DFT results

Q: What does r²SCAN+rVV10 give for an orthorhombic (Pca2_1) ZrO2(001) ferroelectric capacitor with Au(111) electrodes at zero bias (8 cation monolayers, single-domain state, abrupt contacts to face-centred cubic Au strained onto the film, P defined relative to centrosymmetric cubic fluorite) (remark: this method missed its lab check; an electrode reconstructed; includes any change in the interface's bonding)?
A: The Φn(P away from electrode) − Φn(P toward electrode) is -0.20 eV and the effective screening length λ is -0.015 Å.